PET-OMat-S (machine-learned potential) run on SnSi5Ge5C (Pm), neutral C-on-Ge antisite (site 1 of 5), 24-atom cell, from the pure elements finished: formation energy = 2.05 eV